Computed values

[r2SCAN] Zr3ZnC (space group No. 63), He at an interstitial site (He(i)): change of the cell's net moment with one He atom added = 0.00 μB
[r2SCAN] alpha-FeP4, He at an interstitial site (He(i)): change of the cell's net moment with one He atom added = 0.00 μB
[r2SCAN] HfO2 (space group No. 148), He at an interstitial site (He(i)): change of the cell's net moment with one He atom added = 0.00 μB
[r2SCAN] Y3Pt4 (space group No. 148), He at an interstitial site (He(i)): change of the cell's net moment with one He atom added = 0.00 μB
[r2SCAN] Na2GeO3 (space group No. 36), He at an interstitial site (He(i)): change of the cell's net moment with one He atom added = 0.00 μB